Computed values

We ran PBEsol on TiMoW2Fe8 (P3m1) (remark: doubtful: it includes the strain energy of another functional's geometry) and found that its E_mix (ref. TiMo3Fe8 and TiW3Fe8, both P3m1) is -0.218 meV per atom.